rhombohedral Sr₄SnO₆ in #167, neutral missing strontium atom (6-fold site), supercell of 44 atoms | r2SCAN meta-GGA | total magnetic moment per cell: 2 μ_B | largest local spin magnetic moment μ_spin: 0.142 μ_B
tetragonal VRu₂Si in #123, molybdenum at the vanadium position, 1/8 substitution | DFT (PBEsol) | total magnetic moment per cell: 3.859 μ_B | largest local spin magnetic moment μ_spin: 0.718 μ_B
tetragonal MoPd₆Al in #123, tin at the aluminum position, 1/4 substitution | HSE06 hybrid DFT (remark: doubtful) | total magnetic moment per cell: 6.402 μ_B
Pt₃NiO₈, neutral missing platinum atom in a sheet, supercell of 36 atoms | HSE06 hybrid DFT (remark: doubtful) | total magnetic moment per cell: 4 μ_B
tetragonal Al₂SiS in #122, zinc at the aluminum position, 1/32 substitution | r2SCAN+rVV10 | total magnetic moment per cell: 1 μ_B | largest local spin magnetic moment μ_spin: 0.137 μ_B
cubic Ra₂FeTaO₆ in #225, chlorine at the oxygen position, 1/24 substitution | AM05+U (remark: not the ground state) | total magnetic moment per cell: 19 μ_B | largest local spin magnetic moment μ_spin: 4.144 μ_B
α-NiMoO₄, gold at the molybdenum position (site 2 of 2), 1/4 substitution | DFT (PBEsol) (remark: doubtful: the moment doesn't fit the electron count, so bands are partly filled on this k-mesh) | total magnetic moment per cell: 6.846 μ_B | largest local spin magnetic moment μ_spin: 1.511 μ_B
FeAlO4 in I41md, neutral Fe-on-Al antisite, 36-atom cell | WC (remark: not the ground state) | total magnetic moment per cell: 19 μ_B | largest local spin magnetic moment μ_spin: 2.053 μ_B
trigonal Sr₂TeBr₂ in #164, selenium at the bromine position, 1/12 substitution | r2SCAN+rVV10 | total magnetic moment per cell: 1 μ_B | largest local spin magnetic moment μ_spin: 0.416 μ_B
monoclinic ScAl₄N₅ in #8, neutral missing aluminum atom (site 1 of 4), supercell of 50 atoms | DFT (PBEsol) | total magnetic moment per cell: 3 μ_B | largest local spin magnetic moment μ_spin: 0.540 μ_B
YBr₃, neutral missing bromine atom in a sheet, supercell of 32 atoms | r2SCAN+rVV10 | total magnetic moment per cell: 1 μ_B
tavorite LiFeSO4F in P-1, neutral Li vacancy, 32-atom cell | r2SCAN+rVV10 (remark: doubtful) | total magnetic moment per cell: 0.068 μ_B | largest local spin magnetic moment μ_spin: 3.709 μ_B
tetragonal Sc₂FeS₄ in #141, neutral lithium at an interstitial site, supercell of 28 atoms | HSEsol | total magnetic moment per cell: 15 μ_B | largest local spin magnetic moment μ_spin: 3.438 μ_B
triclinic CsGeBrI₂ in #1, neutral iodine antisite on the germanium site, supercell of 30 atoms | N12 (remark: doubtful) | total magnetic moment per cell: 0.192 μ_B | largest local spin magnetic moment μ_spin: 0.039 μ_B
cubic Rb₂ReCl₆ in #225, neutral missing rhenium atom, supercell of 36 atoms | r2SCAN+D3(BJ)-ATM (remark: not the ground state) | total magnetic moment per cell: 5 μ_B | largest local spin magnetic moment μ_spin: 1.544 μ_B
monoclinic Cu₂CrGaO₄ in #12, nickel at the copper position, 1/8 substitution | DFT (PBEsol) | total magnetic moment per cell: 1 μ_B | largest local spin magnetic moment μ_spin: 2.439 μ_B